Simulation summary

| crystal | case | theory | remark | principal ⁸⁹Y hyperfine value (smallest in size) [MHz] | principal ⁸⁹Y hyperfine value (middle in size) [MHz] | principal ⁸⁹Y hyperfine value (largest in size) [MHz] |
|---|---|---|---|---|---|---|
| C-type yttrium oxide | cobalt atom occupying an yttrium lattice site, charge -2, spin 1, on the Y site with 6 O at a mean 2.28 Å, about C1 symmetry, nucleus: Y with 6 O at 2.23 to 2.34 Å, 3.28 Å from the atom with the most spin | DFT-HSE06 | hardly checked against measurements for such a metal; the isotropic part lacks core polarization | 4.64 | 4.68 | 5.43 |